Calculated properties

| Formula | Symmetry | System | Functional | Result |
|---|---|---|---|---|
| Ni2Zr3Si3(130) surface | Cmcm | non-spin-polarized | r2SCAN | vacuum work function 4.1 eV |
| TlPO3 | P21/c | - | HSE06 | computed bandgap 5.3 eV |